Calculated properties

We ran LDA on a sheet of Al2InGaTeSe3 (-1% biaxial strain in its plane) (remark: doubtful) and found that its IP is 5.83 eV.